Simulation summary

Calculations on Ba$_2$AuO$_3$ [Immm] with r2SCAN+rVV10 yield a bulk modulus K of 90 GPa.
Calculations on Tb$_6$Pt$_4$Sn$_3$ [I4/mcm] with r2SCAN yield a bulk modulus K of 73 GPa.
With r2SCAN+rVV10, we obtain for ordered Mg$_{0.2}$Cd$_{0.8}$O [I4/mmm] a bulk modulus K of 155 GPa.
Calculations on Pt$_3$Ge [C2/m] with r2SCAN yield a bulk modulus K of 211 GPa.